{"compound": "Ba32Y15AgO46(O2)F16", "space_group": "Cm, no. 8", "method": "DFT (r2SCAN)", "average volume per atom [Å^3/atom]": 19}